DFT results

r2SCAN meta-GGA run on orthorhombic TaCuS3 in Pnma, no. 62 finished: ΔE(VB1–VB2) = 0.00 eV
r2SCAN+rVV10 run on triclinic C10H9BrN2O3 in P-1, no. 2 finished: ΔE(VB1–VB2) = 0.34 eV